DFT results

We ran vdW-DF-cx+U on monoclinic SnMnLa₂O₆ (space group C2/m) and found that its net moment is 0.50 μB per atom.